Simulation summary

| Crystal | Symmetry | Case | Functional | Remark | Result |
|---|---|---|---|---|---|
| TaRh2 | Pnma | (001) slab, 4.1 Å thick | DFT (PBEsol) | - | work function 4.19 eV |
| Ti8Al | I4/mmm | (001) slab, 3.9 Å thick | r2SCAN meta-GGA | - | work function 3.70 eV |
| Cd5Pb3S2Se2Te4 | Fmmm | - | MS2 | doubtful: it includes the strain energy of another functional's geometry | energy of formation -0.32 eV per atom |
| Ag5CuAl4 | Pm | Au substituting for Ag (AuAg) (site 4 of 5), 1 of 20 replaced | DFT-LDA | doubtful: it includes the strain energy of another functional's geometry | substitution energy -0.49 eV |
| NbCrN | P4/nmm | (110) slab, 10.6 Å thick | HSE06 hybrid DFT | - | computed band gap 0.00 eV |
| LiAg3Cl4 | I-42m | - | PET-OMAD-S (machine-learned potential) | - | volume 24.0 Å³ per atom |
| CaCu2Al2 | I4/mmm | Ga substituting for Al, 1 in 10 | HSE06 hybrid DFT | - | substitution energy -0.05 eV |
| Pd3Bi2MnO8 | P-1 | Sn substituting for Bi, 1 in 4 | PBEsol+DMFT | - | largest lasting moment of a d shell in the paramagnet 2.927 μB; largest instantaneous moment of a d shell 3.111 μB |
| Sr2ZnPAs | Cmc21 | (100) slab, 6.3 Å thick | DFT (PBEsol) | - | electron affinity 3.33 eV |
| Ba6Mg5Ag | Cmmm | (100) slab, 9.0 Å thick | r2SCAN meta-GGA | - | density of states within about 0.2 eV of the Fermi level 1.086 states/eV per atom |
| Mg3RuPd2Sn3 | P-62m | (10-10) surface, 13.1 Å film | DFT (PBEsol) | - | density of states within about 0.2 eV of the Fermi level 0.568 states/eV per atom |
| KCu2NbSe4 | Pm | Sb substituting for Se (SbSe) (next to 1 Cu and 1 Nb), 1 of 16 replaced | vdW-DF-cx | - | net spin moment of the cell 1 μB; largest spin moment on one atom 0.553 μB |
| In4AlP4Sb | Cm | neutral In vacancy (VIn) (site 1 of 4), 30 atoms/cell | r2SCAN meta-GGA | - | mean outward shift of the defect site's first shell of neighbours -0.138 Å; largest shift of a host atom 0.234 Å |
| In2AlN2As | Imm2 | (100) slab, 5.5 Å thick | r2SCAN meta-GGA | - | surface energy 1.09 J/m² |
| Cs2PbBr4 | C2/m | (100) slab, 6.2 Å thick | r2SCAN meta-GGA | - | ionization potential 5.27 eV |
| ScTe4 | - | thin (100)-oriented layer, ~13 Å thick | HSE12s+SOC | doubtful: this k-mesh is coarse for a metal | electron affinity 4.81 eV |
| Cs2TiClBr5 | I4mm | (100) surface, 11.2 Å film | HSE06 hybrid DFT | - | ionization potential 7.08 eV |
| Pd3Sb2S2 | I213 | - | HISS | - | density of states within about 0.4 eV of the Fermi level 0.198 states/eV per atom |
| Ba2CuBiO6 | I4/mmm | neutral Bi vacancy (VBi), 40 atoms/cell | BLYP | doubtful: the moment doesn't fit the electron count, so bands are partly filled on this k-mesh | net spin moment of the cell 2.478 μB; largest spin moment on one atom 0.322 μB |
| BaZrAs2O8 | C2/m | Ge substituting for As (GeAs), 1 of 8 replaced | DFT (PBEsol) | doubtful: two programs disagree under PBEsol | substitution energy 1.19 eV |
| U2SbN2 | I4/mmm | (101) slab, 7.3 Å thick | HSE06 hybrid DFT | doubtful | computed band gap 0.30 eV |
| Ba2SrB2O6 | C2/m | neutral Cu at an interstitial site (Cu_i), 33 atoms/cell | r2SCAN meta-GGA | - | largest shift of a host atom 0.549 Å |
| K2TlGaF6 | R-3 | H substituting for F (HF), 1 of 18 replaced | r2SCAN meta-GGA | - | lattice constant a 6.327 Å; lattice constant c 14.58 Å; mean distance from the doped site to its nearest neighbour 1.606 Å; change in volume per atom -2.005 % |
| CdSnS2 | P63mc | (11-20) slab, 6.0 Å thick | r2SCAN meta-GGA | - | computed smallest direct gap 2.073 eV |
| HfVGaN | P-3m1 | - | r2SCAN meta-GGA | - | density of states within about 0.4 eV of the Fermi level 0.490 states/eV per atom |
| In2Ga2PSb3 | P3m1 | (11-20) slab, 8.7 Å thick | HSE06 hybrid DFT | - | computed smallest direct gap 1.684 eV |
| ordered Hg0.25Zn0.75Te | R3m | - | HSE06 hybrid DFT | - | computed widest gap near the Fermi level 1.212 eV; computed gap between filled and empty levels 1.212 eV |
| Ca2PtAu | Amm2 | (010) surface, 3.9 Å film | r2SCAN+SOC | doubtful | density of states within about 0.2 eV of the Fermi level 0.609 states/eV per atom |
| Ca3LaTi4O12 | Pm | F substituting for O (FO) (site 4 of 8), 1 of 24 replaced | DFT (PBEsol) | - | density of states within about 0.4 eV of the Fermi level 0.274 states/eV per atom |
| Zr2BiAs | P63/mmc | Mg substituting for Bi (MgBi), 1 of 8 replaced | DFT (PBEsol) | - | substitution energy 2.15 eV |
| CsAlSe2 | C2/c | (001) slab, 11.1 Å thick | rSCAN | doubtful: it includes the strain energy of another functional's geometry | surface energy 0.43 J/m² |
| Mg2YPd | Cmcm | (001) slab, 8.2 Å thick | PET-OMat-S (machine-learned potential) | - | surface energy 0.88 J/m² |